Calculated properties

AlGa3Se4 (P3m1, No. 156) was studied in vdW-DF-cx, where its calculated least direct gap equals 1.11 eV.